{"formula": "clean Si(100)-p(2×2) surface with asymmetric dimers", "case": "Si atom (bonded to 3 C and Cl) of intact adsorbed SiMe3Cl, surface concentration Γ = 0.85 nm⁻²", "xc": "HSE06 ΔSCF on r²SCAN+rVV10 geometries", "remark": "its lab check passed, but had no case like this; at best metastable, as a reacted form is lower; less sure, as electrons probably drifted into a level that the hole pulls down", "Si 2p3/2 XPS binding energy referred to the vacuum level of the surface before adsorption and calibrated to a single measured peak [eV]": 107.02, "XPS chemical shift of Si 2p3/2 from the substrate component [eV]": 2.72}